Calculated properties

[r²SCAN with half a core hole] amorphous indium gallium zinc oxide with an atomic ratio of In:Ga:Zn = 1:1:2, O atom (neighbours Zn at 1.88 Å (which has 4 O), Zn at 2.04 Å (4 O), In at 2.12 Å (6 O), Zn at 2.14 Å (5 O)), no defects, quench #6, broadening = 1 eV, energy calibrated to expt. ZnO peak (remark: such values missed their lab check; a learned potential made the glass): O K-edge onset energy (σ = 0.25 Mb) = 531.81 eV, normalized first moment of the O K-edge XAS spectrum over 528–548 eV = 538.64 eV, O K-edge NEXAFS peak position (1st of 3) = 534.3 eV, O K-edge XAS peak position (peak 2 of 3) = 537.8 eV, photon energy at the 3rd of 3 O K-edge absorption maxima = 544.4 eV
[r²SCAN] a Si vacancy with added 3 H near the interface of Si2N2O on Si(001), 3.5 Å into the Si from interface 1 (remark: one site in one model; a broken-symmetry spin state; an unsure charge correction; not checked against measurements): binding energy (positive if bound) relative to 3 separate atoms of interstitial H 8.4 Å into the Si (Fermi level at the VBM of Si) = 6.91 eV, binding energy (positive if bound) relative to 3 separate atoms of interstitial H 8.4 Å into the Si (Fermi level at mid-gap of Si) = 7.66 eV
[r²SCAN+rVV10] rearranged F-containing amorphous Al2O3 after adsorption of 7.2 HF/nm², 1.11 nm² surface cell (remark: a rebuilt layer, which a real surface needn't reach; one patch of a glass that a learned potential made): mean Bader charge before the modification, lifted surface Al bonded to 2 F of the added atoms = 2.59 e, ⟨q_Bader⟩ after modification, lifted surface Al bonded to 2 added F = 2.62 e
[HSE06-D3(BJ) on r²SCAN+rVV10 geometries] one Br atom on free-standing monolayer 1H-MoS2 with two S vacancies, one in each face and as close as they can be (remark: r2SCAN+rVV10 missed the one such barrier measured; bonds of the sheet break open; new bonds form within the sheet; the atom probably desorbs more easily than it passes; partly strain, at r2SCAN+rVV10's lattice constant): ΔE‡ for passage through the sheet (from the landing site) = 3.49 eV
[HSE06 on r²SCAN geometries] amorphous In-Zn mixed oxide with a molar In-to-Zn ratio of 1:3, O atom (bonded to 1 In and 3 Zn; 2.55 Å from the defect) at an O vacancy (charge +2; the missing O was bonded to 1 In and 3 Zn; nearest metals Zn at 2.2 Å, Zn at 2.2 Å, In at 2.6 Å, Zn at 2.6 Å and Zn at 3.5 Å) (remark: such values missed their lab check; a learned potential made the glass): electric quadrupole coupling constant C_Q of the O-17 nucleus = -2.33 MHz
[transition-state theory on HSE06-D3(BJ)//r²SCAN+rVV10] H-covered Ge(110) surface, apart from the reacting sites, reaction I* + H* → HI(g) (recombinative desorption) at two bonded surface atoms (Ge-I and Ge-H), 1.36 nm² surface cell (remark: r2SCAN+rVV10 missed its lab check on barriers; the products lie above the transition state): log₁₀ of the first-order rate constant for barrier crossing at 300 °C, in s⁻¹ = -3.9, log₁₀ of the first-order rate constant for barrier crossing at 400 °C, in s⁻¹ = -1.3, log₁₀ of the first-order rate constant for barrier crossing at 500 °C, in s⁻¹ = 0.6
[binary-encounter-Bethe (BEB) theory on G0W0 levels//ωB97X-D3(BJ)] gaseous Ru(CO)4(PMe3), name: tetracarbonyl(trimethylphosphine)ruthenium (remark: not checked against measurements): total ionization cross section at an incident electron energy of 50 eV = 29.0 Å², total ionization cross section at an incident electron energy of 70 eV = 31.2 Å², total ionization cross section at an incident electron energy of 100 eV = 30.9 Å², total ionization cross section at an incident electron energy of 200 eV = 25.2 Å², total ionization cross section at an incident electron energy of 500 eV = 15.2 Å², total ionization cross section at an incident electron energy of 1000 eV = 9.28 Å²
[r²SCAN+rVV10] clean (2 × 1) Si(001) surface, band of the symmetric Si-Cl stretch of Cl bonded to Si (mixed with the Si-Si stretch of Si bonded to three Cl and Si; the higher in wavenumber of 2 such; one mode per cell) at the reacting site after the step SiHCl3(g) → SiCl3* + H* (at the two atoms of one dimer (bare Si and bare Si)), cell area 2.4 nm² (remark: not checked against measurements; the product may have lower forms): infrared band strength per cell for out-of-plane polarisation = 10 km/mol
[ωB97M-V/C-PCM//B3LYP-D4 with no outer waters and a literature proton hydration energy] deprotonation of [Co(C2H5O7P2)(H2O)3] to [Co(C2H4O7P2)(H2O)3]⁻ and H⁺ in aqueous solution, ligand, in any protonation state: 1-hydroxyethane-1,1-diphosphonate (remark: the same calculation in ωB97M-V/SMD missed its lab check; a ligand is largely a radical, so the oxidation state is only formal): acid dissociation constant (pKa) at 25 °C = 1.5
[LAK on r²SCAN geometries] amorphous In-Ga-Zn oxide (In:Ga:Zn = 2:1:2), O atom (bonded to 1 In, 1 Ga and 1 Zn; 3.89 Å from the defect) at an O vacancy (charge 0; the missing O was bonded to 2 In and 2 Ga; nearest metals In at 1.9 Å, Ga at 2.1 Å, Ga at 2.2 Å, In at 2.4 Å and Zn at 2.9 Å) (remark: such values missed their lab check; a learned potential made the glass; it may ionize in a larger cell): electric quadrupole coupling constant C_Q of the O-17 nucleus = 5.36 MHz
[LAK with a full core hole on r²SCAN geometries] amorphous InGaZnO4 with a low mass density of 5.53 g cm⁻³, O atom (neighbours Ga at 1.90 Å (which has 4 O), Ga at 1.97 Å (4 O), Zn at 2.09 Å (4 O), In at 2.36 Å (5 O)), no defects, quench #8, broadening = 1 eV, energy calibrated to expt. ZnO peak (remark: such values missed their lab check; a learned potential made the glass): O K-edge onset energy (σ = 0.25 Mb) = 532.86 eV, normalized first moment of the O K-edge XAS spectrum over 528–548 eV = 538.48 eV, O K-edge NEXAFS peak position (1st of 3) = 534.5 eV, O K-edge XAS peak position (peak 2 of 3) = 537.2 eV, photon energy at the 3rd of 3 O K-edge absorption maxima = 542.1 eV
[r²SCAN+rVV10 on rev-vdW-DF2 geometries] bare (110)-oriented NiAl surface, ordered monolayer of the phosphonic acid C6H7O3P (R-PO(OH)2 → RPO3* + H2, R = phenyl), grafting density 3.46 molecules/nm², 2 per simulation cell (remark: this kind of calculation missed its lab check; such changes were mostly too negative; the molecules pull a cation off the surface, and may etch it): work function shift ΔΦ on coating = -1.96 eV
[HSE06-D3(BJ)//r²SCAN+rVV10] (01-12) facet of InF3, reaction In(THF)* + 3 F* → In vacancy + InF3(THF)(g) at a top In atom (originally bonded to 6 F), 1.17 nm² surface cell (remark: not checked against measurements): energy cost of releasing the etch product from the surface into the gas phase = 4.56 eV
[r²SCAN] amorphous indium gallium zinc oxide with an atomic ratio of In:Ga:Zn = 1:3:2, O atom (bonded to 1 In, 1 Ga and 1 Zn; 3.52 Å from the defect) at an O vacancy holding one H (charge +1; as H on metal; the missing O was bonded to 2 Ga and 1 Zn; nearest metals Ga at 1.8 Å, Ga at 1.9 Å, Zn at 2.2 Å, Ga at 2.9 Å and Zn at 3.4 Å) (remark: not checked against measurements; a learned potential made the glass; without the cell's charged background, about 0.2 eV higher per unit of positive charge; with the core hole its sign may differ): initial-state O 1s core-level shift (CLS) from the mean O binding energy in the defect-free film = -0.46 eV, O 1s binding energy shift without final-state effects, relative to the same atom in the absence of the defect = 0.00 eV
[DD-PBE0 on HSE06 geometries] baddeleyite-type hafnium dioxide, substitutional N on the O site next to substitutional Nb on the Hf site, charge -1, spin 1/2, on the O site with 4 Hf at a mean 2.20 Å, about C1 symmetry, nucleus: Nb with 6 O at 2.05 to 2.26 Å and 1 N at 2.12 Å, part of the defect and with the most spin (remark: transition-metal guests' couplings missed their lab check; the orbital term is left out, and may be large): axial part (A∥ − A_iso)/2 of the niobium-93 hyperfine tensor = -102 MHz
[HSE06 on r²SCAN geometries] InGaZnO4:V (R3m, 11.1% substitution on the Ga site, [V] = 1.4×10²¹ cm⁻³), layered Ga/Zn ordering, periodically repeated neutral impurities of C_s symmetry, r2SCAN lattice of the pure host crystal, spin-orbit coupling not included (remark: not checked against measurements): computed host E_g without dopants = 2.995 eV
[LAK on r²SCAN geometries] amorphous In2O3, In atom (bonded to 6 O; 2.65 Å from the defect) at an O vacancy (charge +2; the missing O was bonded to 4 In; nearest metals In at 2.2 Å, In at 2.6 Å, In at 2.7 Å, In at 2.8 Å and In at 3.6 Å) (remark: such values missed their lab check, which had only other elements; a learned potential made the glass; includes a lasting rearrangement of the glass): QCC C_Q for In-115 = 176 MHz
[r²SCAN] TiC (Fm-3m), Os on C's site: net Bader charge of osmium = -0.78 e, Os site moment, m(Os) = 0 μ_B, Ω_rel = 16.7 Å³, d_min(Os-Ti) = 2.23 Å, d_min(Os-C) = 2.29 Å
[r²SCAN] amorphous indium gallium zinc oxide with an atomic ratio of In:Ga:Zn = 1:4:1, O atom (bonded to 1 In and 2 Ga; 3.00 Å from the defect) at an O vacancy (charge 0; the missing O was bonded to 3 Ga; nearest metals Ga at 1.5 Å, Ga at 1.7 Å, Ga at 2.5 Å, Ga at 3.3 Å and Ga at 3.5 Å) (remark: such values missed their lab check; a learned potential made the glass): electric quadrupole coupling constant C_Q of the O-17 nucleus = 5.29 MHz, quadrupolar asymmetry = 0.12
[LAK on r²SCAN geometries] amorphous In-Ga-Zn oxide (In:Ga:Zn = 1:3:6), O atom (bonded to 4 Zn; 3.06 Å from the defect) at an O vacancy holding one H (charge -1; as H on metal; the missing O was bonded to 1 In, 1 Ga and 2 Zn; nearest metals Zn at 1.5 Å, Ga at 1.7 Å, Zn at 2.0 Å, In at 2.6 Å and Ga at 3.5 Å) (remark: such values missed their lab check; a learned potential made the glass; metals trap two of the electrons, and in HSE06 such forms are almost never as stable as charge +1): electric quadrupole coupling constant C_Q of the O-17 nucleus = -0.79 MHz
[RPBE//rev-vdW-DF2] reaction Al(EtCp)Cl* → AlCl* + (EtCp)* on Al/Ru-terminated RuAl(110) (remark: an adsorbate's ring lies on the surface, and has nearly left its metal): transition-state energy relative to the adsorbed reactant = 0.09 eV
[r²SCAN] amorphous indium gallium zinc oxide with an atomic ratio of In:Ga:Zn = 1:1:4, Zn atom (bonded to 4 O; 3.39 Å from the defect) at interstitial H (charge +1; as a hydroxyl; nearest metals Zn at 2.4 Å, Ga at 2.4 Å, Zn at 2.6 Å, In at 2.7 Å and Ga at 3.3 Å) (remark: not checked against measurements; a learned potential made the glass; includes a lasting rearrangement of the glass; without the cell's charged background, about 0.2 eV higher per unit of positive charge; with the core hole its sign may differ): initial-state Zn 1s core-level shift (CLS) from the mean Zn binding energy in the defect-free film = 0.50 eV, Zn 1s binding energy shift without final-state effects, relative to the same atom in the absence of the defect = 0.11 eV
[ωB97X-D3(BJ)] gas-phase abstraction Sc(Me-amd)Cp2 + H → Sc(CH3NC(CH3)NCH2)Cp2 + H2, Me-amd: N,N'-dimethylacetamidinate: doublet TS entropy relative to isolated reactants (T = 298 K, p = 1 bar) = -109.8 J/(mol K), ZPVE term in the enthalpy barrier for the doublet channel with respect to infinitely separated reactants = -4.1 kJ/mol
[HISS] rock salt magnesia, substitutional Au on the Mg site, M_tot = 1 μ_B at q = 0, M_tot = 0 μ_B at q = -1 (remark: such barriers missed their lab check, and real ones can be far lower): classical electron-capture energy barrier from the crossing of the configuration-coordinate curves, initial charge 0 = 0.71 eV, Marcus barrier for electron capture in charge state 0 = 0.80 eV, Marcus barrier for hole capture in charge state -1 = 1.13 eV